{"compound": "Ti2WMoS8", "space_group": "Imm2", "system": "neutral H interstitial, pure-element reservoirs, 24-atom supercell", "method": "HSE06+D3(BJ)", "remark": "doubtful: it includes the strain energy of another functional's geometry", "E_f [eV]": 0.02}
{"compound": "tetragonal CsAgCl2", "system": "neutral Cu interstitial, pure-element reservoirs, 32-atom supercell", "method": "SevenNet-l3i5 (machine-learned potential)", "E_f [eV]": 1.04}
{"compound": "Zr3AlO", "space_group": "Cmcm", "system": "neutral Al interstitial, pure-element reservoirs, 30-atom supercell", "method": "r²SCAN+SOC", "E_f [eV]": 3.51}
{"compound": "SnSi6Ge7", "space_group": "Cm", "system": "neutral missing Ge atom (site 4 of 7), pure-element reservoirs, 42-atom supercell", "method": "r2SCAN", "E_f [eV]": 2.20}